First-principles data

the reaction Si2H6* + F* → SiH3SiH2* + HF* on Mo(321) precovered with 10.8 F per nm², 1.11 nm² cell
functional: r2SCAN+rVV10//rev-vdW-DF2
remark: the same calculation in rev-vdW-DF2 missed its lab check on clean surfaces' barriers; an adsorbed state may be short-lived; the barrier may be far too high, as the path may not begin at the reactant's lowest pose
reverse activation barrier from the separately adsorbed products: 1.62 eV

H abstraction from CH3CH2I* to give CH3CHI* and H* on Ru(0001) bearing 1.3 PhEt per nm², 1.59 nm² cell, PhEt: ethylbenzene
functional: optB88-vdW//rev-vdW-DF2
remark: the same calculation in rev-vdW-DF2 missed its lab check on clean surfaces' barriers; an adsorbed state may be short-lived; further bonds break past the saddle; the top lies below the separated reactants or products
reverse activation barrier from the separately adsorbed products: -0.44 eV

WCl6* + Si* → WCl5* + SiCl* step on Si-terminated tetragonal WSi2(112) bearing a Si precoverage of 14.5 atoms per nm², simulation cell of 1.24 nm² in the surface plane
functional: rev-vdW-DF2
remark: this method missed its lab check on clean surfaces' barriers; the surface itself rearranges; the layer rearranges into a lower form than its reference; the search may have missed a lower arrangement of the layer
reverse activation barrier from the separately adsorbed products: 2.48 eV

adsorbed SiH4 → adsorbed SiH3 + adsorbed H on Ni/Si-terminated NiSi(111) bearing 0.6 iPr-dad ligands per nm², 1.54 nm² cell, iPr-dad: 1,4-diisopropyl-1,4-diazabutadiene
functional: RPBE//rev-vdW-DF2
reverse activation barrier from the separately adsorbed products: 1.48 eV
energy of the transition state relative to the gas-phase reactant: 0.44 eV

reaction SiCl4* → SiCl3* + Cl* on Ni-terminated δ-Ni2Si(100) (axes b < a < c) precovered with 13.4 Si per nm², simulation cell of 1.05 nm² in the surface plane
functional: rev-vdW-DF2
remark: this method missed its lab check on clean surfaces' barriers; the surface itself rearranges; the saddle is mainly another motion than the bond's breaking
reverse activation barrier from the separately adsorbed products: 2.03 eV

reaction H2* → 2 H* on Al/Co-terminated CoAl(110) precovered with 14.3 Al per nm², simulation cell of 0.91 nm² in the surface plane
functional: RPBE//rev-vdW-DF2
reverse activation barrier from the separately adsorbed products: 1.70 eV
energy of the transition state relative to the gas-phase reactant: 0.70 eV

the reaction CH2N* → HCN* + H* on Si-terminated Mo3Si(110) precovered with 17.7 Si per nm², 1.35 nm² cell
functional: rev-vdW-DF2
remark: this method missed its lab check on clean surfaces' barriers; the surface itself rearranges; the layer rearranges into a lower form than its reference; the search may have missed a lower arrangement of the layer
reverse activation barrier from the separately adsorbed products: 1.01 eV

the reaction H2* → 2 H* on Al-terminated Al3Ti(110) precovered with 11.4 Cl per nm², 1.4 nm² cell
functional: optB88-vdW//rev-vdW-DF2
remark: the same calculation in rev-vdW-DF2 missed its lab check on clean surfaces' barriers; the surface itself rearranges; the layer rearranges into a lower form than its reference; an adsorbed state may be short-lived; the layer has a lower arrangement that the search missed; the barrier may be far too high, as the path may not begin at the reactant's lowest pose; may include a further rebuilding of the surface; a lower path may have been missed; DFT didn't follow the whole path
reverse activation barrier from the separately adsorbed products: 1.37 eV